{"compound": "Al(EtCp)Cl2 adsorbed on Al/Ru-terminated RuAl(110)", "method": "rev-vdW-DF2", "remark": "an adsorbate's ring lies on the surface, and has nearly left its metal", "shortest Al–Ru bond length between adsorbate and surface [angstrom]": 2.59, "nearest-neighbor distance from adsorbate Al to surface Al [angstrom]": 2.60, "shortest C–Ru bond length between adsorbate and surface [angstrom]": 2.25, "shortest Cl–Ru bond length between adsorbate and surface [angstrom]": 2.59, "largest C-C bond length inside the adsorbate [angstrom]": 1.54, "Al–C bond length in the adsorbate [angstrom]": 2.02}
{"compound": "alpha-Al2O3", "system": "Pt dopant on an Al site (Pt_Al), spin state with total moment 1 μB for defect charge -2 and 0 μB for defect charge -3", "method": "DD-r2SCAN", "remark": "one charge is never the lowest (negative U); such values missed their lab check", "reorganisation energy λ for q = -2, starting at the q = -3 equilibrium geometry [eV]": 1.69, "Huang–Rhys factor in charge state -2, starting from the geometry of charge state -3": 69, "ħω_eff, charge state q = -2, along the -2/-3 configuration coordinate [meV]": 20, "reorganisation energy λ for q = -3, starting at the q = -2 equilibrium geometry [eV]": 1.75, "Huang–Rhys factor in charge state -3, starting from the geometry of charge state -2": 59, "ħω_eff, charge state q = -3, along the -2/-3 configuration coordinate [meV]": 24}
{"compound": "reaction Mo((CH3)3CN)2(NH3)* → Mo((CH3)3CNH)((CH3)3CN)(NH2)* on Mo/N-terminated β-Mo2N(001)", "method": "RPBE//rev-vdW-DF2", "remark": "this method puts whole depositions too far uphill; the program warned about an electronic state", "ΔE_rxn (species adsorbed separately) [eV]": -0.18}
{"compound": "O1 Zn1", "system": "H–N complex (H_i–N_O), N↑ − N↓ equivalent to 1 μB at q = +1 and 0 μB at q = 0, higher-lying local minimum at q = +1", "method": "HISS", "remark": "such values missed their lab check", "vertical transition energy for radiative electron capture, initial charge state +1 [eV]": 1.14, "vertical photoionization energy for hole emission from charge state +1 [eV]": 2.32}
{"compound": "cubic diamond (C)", "system": "C–Al complex (C_i–Al_C), charge 0, spin 1/2, about C1 symmetry, nucleus: C with 4 C at 1.50 to 1.56 Å, 2.18 Å from the atom with the most spin", "method": "hybrid DFT (HSE06)", "¹³C Fermi contact term a [MHz]": 46.1, "b(¹³C) (where A∥ = a + 2b) [MHz]": 4.14, "N↑ − N↓ in the atom's Voronoi cell [electrons]": 0.035, "spin-up minus spin-down s occupation in the atom's PAW sphere [electrons]": 0.006, "local p-channel spin population (PAW-sphere projection) [electrons]": 0.017}
{"compound": "amorphous oxide with a metal composition of In:Ga:Zn = 3:2:1", "system": "13 non-hydroxyl O atoms (those within 4 Å of the defect) at interstitial H (charge +1; as a hydroxyl; nearest metals In at 2.6 Å, In at 2.6 Å, Ga at 2.6 Å, Ga at 2.7 Å and In at 3.0 Å)", "method": "DFT (r2SCAN)", "remark": "not checked against measurements; a learned potential made the glass; without the cell's charged background, about 0.2 eV higher per unit of positive charge", "mean initial-state chemical shift in O 1s binding energy with respect to the same sites in the defect-free host [eV]": 0.18}
{"compound": "clean nickel (111) surface", "system": "ordered monolayer of the sulfonic acid C12H26O3S (R-SO3H → RSO3* + ½ H2, R = dodecyl), 1-molecule cell, 3.21 molecules/nm²", "method": "optB88-vdW on rev-vdW-DF2 geometries", "remark": "not checked against measurements; noisy by about 0.05 eV", "φ (uncoated substrate) [eV]": 5.38}
{"compound": "gas-phase dissociative electron attachment e⁻ + Mg(OH)(Me-amd) → Mg(Me-amd) + OH⁻", "system": "Me-amd: N,N'-dimethylacetamidinato", "method": "PBE0-D3(BJ)//ωB97X-D3(BJ)", "remark": "not checked against measurements", "Eth (thermochemical, 0 K) [eV]": 3.08}
{"compound": "α-quartz SiO2", "space_group": "P3_221", "system": "H–Sn complex (H_i–Sn_Si), lowest-energy configuration for each charge state", "method": "DD-r2SCAN", "remark": "not checked against measurements", "Ω_rel at q = 0 [Å^3]": 33.5}
{"compound": "ferroelectric orthorhombic HfO2", "system": "Al–Al complex (Al_Hf–Al_Hf), charge -1, spin 1/2, about C1 symmetry, nucleus: Al with 5 O at 1.87 to 2.18 Å, part of the defect, 2.73 Å from the atom with the most spin", "method": "r2SCAN on HSE06 geometries", "remark": "this charge is never the stable one; the electron may be partly the host's own; the isotropic part lacks core polarization", "isotropic ²⁷Al HFCC [MHz]": -4.74, "axial part b of the aluminum-27 hyperfine interaction (A∥ = A_iso + 2b) [MHz]": 0.53}
{"compound": "antipolar o-Hf0.5Zr0.5O2 (001) film (Pbca, freestanding, 6 cation layers thick)", "system": "indexed on a 10.0 × 5.2 × 5.1 Å cell, Hf and Zr in alternate planes, bare, doped with 1 Ti for Hf per 53 Å² cell, dopants in the second cation layer", "method": "one-shot HSE06 on r2SCAN+rVV10 orbitals and geometries", "remark": "not checked against measurements; includes a lasting rearrangement of the host", "solution energy with chemical potentials set by rutile TiO2 and m-HfO2 [eV per Ti]": 0.314}
{"compound": "amorphous In-Ga-Zn oxide (In:Ga:Zn = 3:1:1)", "system": "O atom (bonded to 2 In, 1 Ga and 1 Zn at 1.90 to 2.28 Å), defect-free, quenched sample 6", "method": "r2SCAN with semicore states", "remark": "such values missed their lab check; a learned potential made the glass; the sign means little, as η is near 1", "¹⁷O quadrupolar coupling constant C_Q [MHz]": 1.94}
{"compound": "Mg,Mo-codoped polar orthorhombic ZrO2 (Pca2₁) with 6.25% Mg and 6.25% Mo on the cation sites", "system": "unstressed, one Zr28Mg2Mo2O64 special quasi-random structure, single-domain, long axis labelled 1, positive 3 along the polarization relative to the fluorite parent phase", "method": "DFT-PBEsol", "remark": "not checked against measurements", "piezoelectric coefficient e33 [C/m²]": -1.79, "piezoelectric coefficient e31 [C/m²]": -2.38, "piezoelectric coefficient e32 [C/m²]": -2.01, "piezoelectric coefficient e15 [C/m²]": -0.34, "piezoelectric coefficient e24 [C/m²]": 0.84}
{"compound": "(0001) surface of β-Si3N4 bearing 6.0 NH2 and 6.0 NH per square nanometer", "system": "band of the symmetric N-H stretch of weakly hydrogen-bonded NH2 bonded to Si (4 modes per cell) at the reacting site before the step Ru(chd)(CO)3 → Ru(chd)(CO)2* + CO (chd = 1,3-cyclohexadiene), 1.5 nm² surface cell", "method": "r2SCAN+rVV10", "remark": "not checked against measurements", "IR intensity per cell from the dynamic dipole normal to the surface [km/mol]": 0.0}
{"compound": "ordered Hf0.5Zr0.5O2", "space_group": "Pc", "system": "Y–C complex (Y_Hf–C_O), polar orthorhombic phase, Hf and Zr in alternate (001) planes, charge 0, spin 1/2, on the O site with 2 Hf and 2 Zr at a mean 2.19 Å, about C1 symmetry, nucleus: Hf with 6 O at 2.07 to 2.24 Å and 1 C at 2.41 Å, 2.41 Å from the atom with the most spin", "method": "PBEsol on HSE06 geometries", "remark": "this charge is never the stable one; the isotropic part lacks core polarization", "Hf-177 isotropic HFCC [MHz]": 63.8, "¹⁷⁷Hf anisotropic hyperfine parameter b (A∥ = a + 2b) [MHz]": 6.29}
{"compound": "first intermediate in the aqueous cleavage of the Si-Sb bond of SiH2(OH)-SbH2 (a cluster model of antimony-doped silicon) by F⁻ with NH4⁺", "system": "3 further explicit waters, etchant at 1 mol/L, its parts already together, associative path; at this point: adduct", "method": "ωB97M-V/SMD//B3LYP-D4", "WBI(Si–Sb_leaving)": 0.65, "IAO net charge q(Si) of the central atom [e]": 1.13, "IAO-derived partial atomic charge on the Sb being displaced [e]": -0.20, "WBI of the newly formed Si–F bond": 0.42}
{"compound": "Ge(100)-(2×1):H (one H on each dimer atom) with 4.7 H per nm² replaced by Cl", "system": "removal of one surface atom as GeCl2(g), 1.28 nm² supercell", "method": "rev-vdW-DF2//r2SCAN+rVV10", "remark": "not checked against measurements; an upper bound", "minimum removal energy over the sites sampled, any ligands coming from the surface [eV]": 2.76}
{"compound": "initially clean Mo(100) with 7.6 Cl atoms added per nm²", "system": "recoil ejection of MoCl from the surface, outward kick normal to the surface on all of MoCl including shared ligands, 9 Mo-Mo, 1 Mo-Cl, 1 Cl-Mo bonds to the surface, Mo 2.03 Å below the highest atom, A = 0.79 nm², T = 0 K", "method": "PBEsol on r2SCAN geometries", "remark": "the same calculation in r2SCAN missed its lab check on differences between elements' cohesive energies", "neutral MoCl removal energy at frozen geometry [eV]": 9.14}
{"compound": "amorphous oxide with a metal composition of In:Ga:Zn = 1:3:6", "system": "In atom (bonded to 5 O; 2.55 Å from the defect) at interstitial H (charge -1; as a hydroxyl; nearest metals Zn at 2.4 Å, In at 2.6 Å, Ga at 2.6 Å, Ga at 2.6 Å and Zn at 2.7 Å)", "method": "HSE06 on r2SCAN geometries", "remark": "such values missed their lab check, which had only other elements; a learned potential made the glass; metals trap two of the electrons, and in HSE06 such forms are almost never as stable as charge +1", "¹¹⁵In quadrupolar coupling constant C_Q [MHz]": 155}
{"compound": "[La(H3SiO4)(H2O)7]²⁺(aq) ⇌ [La(H3SiO4)(OH)(H2O)6]⁺(aq) + H⁺(aq)", "system": "ligand, in any protonation state: silicate", "method": "LC-ωPBE-D3(BJ)/SMD//B3LYP-D4 with no outer waters and a literature proton hydration energy", "remark": "the same calculation in ωB97M-V/SMD missed its lab check; the method's mean absolute error on like measurements is 4.1 log units", "acid ionization constant (pK_a) at 25 °C": 12.4}
{"compound": "layered hexagonal (held flat) Zn0.67Mg0.33O with Li on 8.33% of the cation sites and compensating vacancies on 4.17% of the O sites", "system": "stress-free, one quasi-random Zn28Mg16Li4O46 cell", "method": "HSE06 on r2SCAN+rVV10 geometries", "remark": "not checked against measurements", "valence band offset relative to the wurtzite phase (anion-aligned) [eV]": 0.37, "ΔEc relative to wurtzite (anion-aligned) [eV]": -0.18}
{"compound": "Al(CH3)2Cl* + CuCl* → Al(CH3)2Cl2* + Cu* step on the (001) facet of the η2 phase of CuAl with Al/Cu termination, Miller indices referred to axes b < c < a", "method": "harmonic transition-state theory on r2SCAN+rVV10//rev-vdW-DF2", "remark": "the same calculation in rev-vdW-DF2 missed its lab check on barriers", "base-10 logarithm of the per-site forward rate constant in s⁻¹ at 200 °C and unit coverages": 1.0, "base-10 logarithm of the per-site forward rate constant in s⁻¹ at 300 °C and unit coverages": 2.9, "base-10 logarithm of the per-site forward rate constant in s⁻¹ at 400 °C and unit coverages": 4.2, "log10 of the reverse reaction rate per site in s⁻¹ at unit coverages and 300 °C": 8.3}
{"compound": "initially bare tetragonal SrTiO3(001), TiO2-ended, after replacing 0.8 O per nm² by 2 Br each", "system": "1.21 nm² cell", "method": "r2SCAN+rVV10", "ΔV_vac relative to the unmodified surface, referenced to the bulk-like potential in the slab interior [eV]": 0.88}
{"compound": "4H-SiC", "space_group": "P63mc", "system": "As on Si's site next to interstitial C, 4H polytype, charge 0, Cs symmetry, local vibrational mode: the highest of 2, mainly a stretch of C-C", "method": "DFT (r2SCAN)", "harmonic isotopic shift Δν relative to ¹²C on ¹³C labeling of the defect's C atom [cm^-1]": -31.1, "Δω_harm (¹²C→¹³C, one C at 1.40 Å from defect C) [cm^-1]": -23.2}
{"compound": "Co_Al at the Σ5 (310)[001] STGB of CsCl-type IrAl", "system": "most favorable segregation site, 1 solute per 0.85 nm²", "method": "DFT (r2SCAN)", "shortest Co-Al distance from the solute [angstrom]": 2.38, "shortest Co-Ir distance from the solute [angstrom]": 2.58, "QTAIM charge of the Co solute [e]": 0.15, "Hirshfeld magnetic moment on the Co solute atom [μB]": 1.86, "Voronoi volume of the Co solute [Å^3]": 14.5}
{"compound": "gaseous NbO(OH)2", "system": "name: dihydroxooxoniobium", "method": "binary-encounter-Bethe (BEB) theory on G0W0 levels//ωB97X-D3(BJ)", "remark": "not checked against measurements", "total electron ionization cross section at 50 eV [Å²]": 9.54, "total electron ionization cross section at 70 eV [Å²]": 10.4, "total electron ionization cross section at 100 eV [Å²]": 10.5, "total electron ionization cross section at 200 eV [Å²]": 8.85, "total electron ionization cross section at 500 eV [Å²]": 5.46, "total electron ionization cross section at 1000 eV [Å²]": 3.38}
{"compound": "interstitial Rh in amorphous TiO2", "system": "q = +1, EF = Eg/2 above the VBM, average of the lowest-energy sites of all cells", "method": "r2SCAN+rVV10 on r2SCAN geometries", "remark": "not checked against measurements; a learned potential made the glass", "heat of solution relative to bulk Rh [eV]": 0.39, "solution energy relative to an isolated Rh atom [eV]": -5.40}
{"compound": "hydroxyl-covered monoclinic ZrO2(001) with a bridging OH density of 7.5 × 10¹⁴ cm⁻²", "system": "C atom (in C9H17N2Zr; bonded to 3 H and N; C-N 1.47 Å; one of 2 alike) of the adsorbed product of the step O-H* + ZrCp(NMe2)3 → O-Zr(C5H5)(NMe2)2* + HNMe2, adsorption density 0.93 nm⁻²", "method": "r2SCAN on r2SCAN+rVV10 geometries", "remark": "the product may have lower forms", "net Bader charge of the carbon atom in the ground state [e]": 0.32, "net Bader charge of the core-ionized carbon atom, core-hole charge included [e]": -0.81, "core-hole-induced increase in the adsorbate's Bader electron count (overestimates CT)": 0.16}
{"compound": "reaction Al(C2H5)(EtCp)* → Al(C2H5)* + (EtCp)* on Al-terminated NiAl(100)", "method": "harmonic transition-state theory on r2SCAN+rVV10//rev-vdW-DF2", "remark": "the same calculation in rev-vdW-DF2 missed its lab check on barriers; no saddle, as the path falls straight to the products", "log10 of the reverse reaction rate per site in s⁻¹ at unit coverages and 300 °C": 0.8}
{"compound": "the aqueous reaction H2O2 + In(OH)2(OInF2(H2O))(H2O) → InF2(OOH)(H2O) + In(OH)3(H2O)", "system": "undissociated molecules at 1 mol/L in pure water, no explicit solvent", "method": "r2SCAN-D4/SMD//B3LYP-D4", "remark": "checked against only a few measurements", "ΔG at 25 °C [kJ/mol]": 53.0}
{"compound": "a single In adatom on Ir(100)", "method": "r2SCAN+rVV10", "remark": "this method missed its lab check on barriers", "minimum activation energy for surface diffusion by hopping [eV]": 0.579}
{"compound": "SiHCl3 adsorbed on Si-terminated TaSi2(10-12) precovered with 7.9 Cl per nm²", "system": "1.53 nm² cell", "method": "rev-vdW-DF2", "remark": "the surface itself rearranges; the layer rearranges into a lower form than its reference; may include a further rebuilding of the surface", "q_ads (Bader) [e]": 0.00, "adsorption-induced work function change [eV]": 0.13, "highest harmonic vibrational frequency of the adsorbate [cm^-1]": 2238}